First-principles data

compound & space group & system & method & remark & result \\
\hline
Chevrel phase LiMo6Se8 & R-3 & r2SCAN structure & r²SCAN with spin–orbit coupling + Boltzmann transport with a constant relaxation time & the same calculation in r2SCAN missed its lab check on Hall coefficients for a constant mean free path; the mean Hall coefficient's sign depends on the scattering that is assumed & ordinary weak-field Hall coefficient at 295 K (negative if electron-like) (field along a) -0.686 ×10⁻¹⁰ m³/C; ordinary weak-field Hall coefficient at 295 K (negative if electron-like) (field along c) -0.796 ×10⁻¹⁰ m³/C; ordinary weak-field Hall coefficient at 295 K (negative if electron-like) (averaged over directions) -0.722 ×10⁻¹⁰ m³/C \\
LuSi & Cmcm & r2SCAN structure, axes c < a < b & r²SCAN with spin–orbit coupling + Boltzmann transport with a constant relaxation time & the same calculation in r2SCAN missed its lab check on Hall coefficients for a constant mean free path; so anisotropic that a polycrystal's value can lie far from the mean & ordinary weak-field Hall coefficient at 295 K (negative if electron-like) (field along a) 0.585 ×10⁻¹⁰ m³/C; ordinary weak-field Hall coefficient at 295 K (negative if electron-like) (field along b) 3.63 ×10⁻¹⁰ m³/C; ordinary weak-field Hall coefficient at 295 K (negative if electron-like) (field along c) 6.81 ×10⁻¹⁰ m³/C; ordinary weak-field Hall coefficient at 295 K (negative if electron-like) (averaged over directions) 3.68 ×10⁻¹⁰ m³/C \\
LuPb3 & Pm-3m & r2SCAN structure & r²SCAN with spin–orbit coupling + Boltzmann transport with a constant relaxation time & the same calculation in r2SCAN missed its lab check on Hall coefficients for a constant mean free path & ordinary weak-field Hall coefficient at 295 K (negative if electron-like) 4.78 ×10⁻¹⁰ m³/C \\
Ni$_2$MgP & Pnma, no. 62 & crystal structure from r²SCAN, lattice constants ordered c < b < a & LAK + Boltzmann transport with a constant relaxation time & the same calculation in r2SCAN missed its lab check on Hall coefficients for a constant mean free path; a component's sign depends on the scattering that is assumed; so anisotropic that a polycrystal's value can lie far from the mean & ordinary weak-field Hall coefficient at 295 K (negative if electron-like) (field along a) -2.32 ×10⁻¹⁰ m³/C; ordinary weak-field Hall coefficient at 295 K (negative if electron-like) (field along b) -0.576 ×10⁻¹⁰ m³/C; ordinary weak-field Hall coefficient at 295 K (negative if electron-like) (field along c) -4.26 ×10⁻¹⁰ m³/C; ordinary weak-field Hall coefficient at 295 K (negative if electron-like) (averaged over directions) -2.39 ×10⁻¹⁰ m³/C \\